1. Pb4O(PO4)2 in P21/c: r2SCAN CBM effective mass 1.00 m_e
2. RbLiSnS2 in C2/m: r²SCAN+rVV10 CBM effective mass 0.35 m_e